r²SCAN with independent particles and r²SCAN's gap, at long wavelengths run on orthorhombic BaCdSbH (space group Pmn2₁) finished: long-wave birefringence by independent particles = 0.518, long-wave refractive index by independent particles = 3.21
DFT-PBEsol run on rhombohedral Ba₄ThTi₃O₁₂ (space group R3m) finished: magnetic moment = 0.0 μB per atom
DFT-r2SCAN run on monoclinic SrP₅ (space group P2₁/m) finished: magnetic moment = 0.0 μB per atom
DFT-HSE06 run on ZnUO4 (space group R-3m) finished: calculated least direct gap = 3.98 eV
DFT-r2SCAN run on trigonal Lu₂O₂S (space group P3̄m1) finished: bulk modulus = 137 GPa
r²SCAN+rVV10 run on orthorhombic HgTaS₂ (space group Pmc2₁), wavelength: 1200, thickness: 10 finished: contrast of the reflectance between polarisations at 1200 nm = 46 points
the Bethe-Salpeter equation (on r²SCAN's bands) run on CuAlCl4 (space group Pna21) finished: total oscillator strength of the first bright exciton = 0.10 per nm³, height of the lowest singlet exciton above the lowest triplet = 311.6 meV, best-polarised oscillator strength of the first bright exciton = 0.3 per nm³, binding energy of the lowest singlet exciton by the Bethe-Salpeter equation = 0.977 eV, height of the first bright exciton above the lowest singlet = 22 meV, separation of the lowest singlet from the first that isn't dark = 22 meV
DFT-PBEsol run on tetragonal Cs₂PbClF₃ (space group I4mm) finished: calculated least direct gap = 3.61 eV